Calculated properties

With r²SCAN+rVV10, we obtain for the reaction W-O + NH3 → W-NH2 + H-O of one molecule with one W-O bond in amorphous WO3 network (reacted configuration for one typical 1.93 Å bond, starting first shell of attacked W: 6 O, of departing O: 2 W, starting angle at O 109°) (remark: a learned potential made the glass; its cells are open ones, with large voids; the attacked bond doesn't fully break) a W···O separation of the attacked centre and the leaving atom of 2.13 Å, a d(W–N) between the attacked atom and the N from the molecule of 1.95 Å, a N(molecule)–H(transferred) distance of 2.49 Å and a leaving O–transferred H separation of 0.99 Å.